Formula	Symmetry	System	Theory	Result
LaPtGe	I4$_1$md, No. 109	-	r2SCAN	ρλ along the c-axis 31.09 10⁻¹⁶ Ω m²
BaAlGaSn2	I-4m2	on the lattice of BaMgGaSn2	r2SCAN	ρλ along the c-axis 21.49 10⁻¹⁶ Ω m²
cubic Laves phase ZrCo$_2$	-	+1.6% [001] uniaxial strain, lateral dimensions fixed	r2SCAN	ρλ along the c-axis 8.230 10⁻¹⁶ Ω m²; total energy per atom referenced to zero strain 3.291 meV atom⁻¹; uniaxial stress (tension positive) 4.723 GPa
SrPdGe$_3$	I4mm, No. 107	-	PBEsol	ρλ along the c-axis 20.37 10⁻¹⁶ Ω m²
MoPt$_3$Cu$_2$	P4/mmm, No. 123	-	r2SCAN	ρλ along the c-axis 14.62 10⁻¹⁶ Ω m²
dizirconium carbide	P4$_2$/mnm, No. 136	-	r2SCAN	ρλ along the c-axis 11.38 10⁻¹⁶ Ω m²
BaCd$_5$	P6/mmm, No. 191	-	PBEsol	ρλ along the c-axis 13.13 10⁻¹⁶ Ω m²; ν$_{VRH}$ 0.295; longitudinal sound velocity v$_l$ (polycrystalline) 3.181 km s⁻¹; polycrystalline shear wave velocity 1.714 km s⁻¹; θ$_D$ from the mean sound velocity 194.0 K
BaSn$_2$Ge$_2$	I4/mmm, No. 139	-	PBEsol	ρλ along the c-axis 23.77 10⁻¹⁶ Ω m²